Simulation summary

| compound | system | method | remark | result |
|---|---|---|---|---|
| N(CH3)2 overlayer on the Al/Cu-terminated η2-CuAl(001) surface, indexed with b < c < a | 1.23 nm² cell | rev-vdW-DF2 | not checked against measurements; the surface itself rearranges | ΔEf per adsorbate at θ = 2.4 nm⁻² (ref. CH4(g), NH3(g), H2(g)) 0.76 eV; ΔEf per adsorbate at θ = 3.2 nm⁻² (ref. CH4(g), NH3(g), H2(g)) 0.87 eV; ΔEf per adsorbate at θ = 4.1 nm⁻² (ref. CH4(g), NH3(g), H2(g)) 0.98 eV; ΔEf per adsorbate at θ = 4.9 nm⁻² (ref. CH4(g), NH3(g), H2(g)) 1.08 eV |
| adlayer of Me-amd on Al/Cu-terminated θ-CuAl2(101) | 1.41 nm² cell, Me-amd: N,N'-dimethylacetamidinate | rev-vdW-DF2 | not checked against measurements; the surface itself rearranges; may be far too high, as forms that rebuild the surface were set aside | ΔEf per adsorbate at θ = 5.0 nm⁻² (ref. CH4(g), NH3(g), H2(g)) 4.32 eV |
| adlayer of Cp on Al-terminated D023-ZrAl3(110) | 2.45 nm² cell | optB88-vdW//rev-vdW-DF2 | not checked against measurements | E_f per adsorbate at 0.4 nm⁻² (average, referenced to CH4(g) and H2(g)) 4.83 eV; E_f per adsorbate at 0.8 nm⁻² (average, referenced to CH4(g) and H2(g)) 4.83 eV; E_f per adsorbate at 2.0 nm⁻² (average, referenced to CH4(g) and H2(g)) 4.85 eV; E_f per adsorbate at 2.4 nm⁻² (average, referenced to CH4(g) and H2(g)) 4.89 eV; E_f per adsorbate at 2.9 nm⁻² (average, referenced to CH4(g) and H2(g)) 4.94 eV; E_f per adsorbate at 3.3 nm⁻² (average, referenced to CH4(g) and H2(g)) 5.06 eV |
| CH3C adsorbed on Ir(100) | 1.19 nm² cell | RPBE//rev-vdW-DF2 | the surface itself rearranges; a forced packing, past saturation | E_f per adsorbate at 13.4 nm⁻² (average, referenced to CH4(g) and H2(g)) 3.61 eV |
| rhodium (100) substrate carrying an adsorbed layer of atomic oxygen | 1.16 nm² cell | optB88-vdW//rev-vdW-DF2 | the surface itself rearranges; may be far too high, as forms that rebuild the surface were set aside | average formation energy per adsorbate at a coverage of 13.8 nm⁻², relative to gas-phase O2 -1.57 eV; average formation energy per adsorbate at a coverage of 16.3 nm⁻², relative to gas-phase O2 -1.41 eV; average formation energy per adsorbate at a coverage of 17.2 nm⁻², relative to gas-phase O2 -1.29 eV |
| adsorbed layer of CH on Al-terminated Ni2Al3(10-11) | 1.21 nm² cell | optB88-vdW//rev-vdW-DF2 | not checked against measurements | E_f per adsorbate at 0.8 nm⁻² (average, referenced to CH4(g) and H2(g)) 0.03 eV; E_f per adsorbate at 4.1 nm⁻² (average, referenced to CH4(g) and H2(g)) 0.17 eV; E_f per adsorbate at 5.0 nm⁻² (average, referenced to CH4(g) and H2(g)) 0.38 eV; E_f per adsorbate at 5.8 nm⁻² (average, referenced to CH4(g) and H2(g)) 0.52 eV; E_f per adsorbate at 8.3 nm⁻² (average, referenced to CH4(g) and H2(g)) 0.83 eV |
| acac-covered RuAl(110) with Al/Ru termination | 1.77 nm² cell, acac: acetylacetonate | rev-vdW-DF2 | not checked against measurements | ΔEf per adsorbate at θ = 0.6 nm⁻² (ref. CH4(g), H2O(g), H2(g)) 3.36 eV; ΔEf per adsorbate at θ = 1.1 nm⁻² (ref. CH4(g), H2O(g), H2(g)) 3.28 eV; ΔEf per adsorbate at θ = 1.7 nm⁻² (ref. CH4(g), H2O(g), H2(g)) 3.40 eV; ΔEf per adsorbate at θ = 2.3 nm⁻² (ref. CH4(g), H2O(g), H2(g)) 3.46 eV; ΔEf per adsorbate at θ = 2.8 nm⁻² (ref. CH4(g), H2O(g), H2(g)) 3.57 eV; ΔEf per adsorbate at θ = 3.4 nm⁻² (ref. CH4(g), H2O(g), H2(g)) 3.96 eV |
| adlayer of dmap on Al-terminated NiAl(100) | 1.49 nm² cell, dmap: 1-dimethylamino-2-propoxide | optB88-vdW//rev-vdW-DF2 | not checked against measurements; a forced packing, past saturation | average formation energy per adsorbate at a coverage of 5.4 nm⁻², relative to gas-phase CH4, H2O, NH3 and H2 3.10 eV; average formation energy per adsorbate at a coverage of 6.0 nm⁻², relative to gas-phase CH4, H2O, NH3 and H2 3.58 eV |
| adsorbed SiH on the Si/Ti-terminated (0001) surface of Ti5Si3 | 1.44 nm² cell | optB88-vdW//rev-vdW-DF2 | not checked against measurements | E_f per adsorbate at 2.8 nm⁻² (average, referenced to SiH4(g) and H2(g)) -0.68 eV; E_f per adsorbate at 6.9 nm⁻² (average, referenced to SiH4(g) and H2(g)) -0.65 eV; E_f per adsorbate at 8.3 nm⁻² (average, referenced to SiH4(g) and H2(g)) -0.52 eV; E_f per adsorbate at 11.1 nm⁻² (average, referenced to SiH4(g) and H2(g)) -0.38 eV; E_f per adsorbate at 12.5 nm⁻² (average, referenced to SiH4(g) and H2(g)) -0.32 eV; E_f per adsorbate at 14.6 nm⁻² (average, referenced to SiH4(g) and H2(g)) -0.25 eV |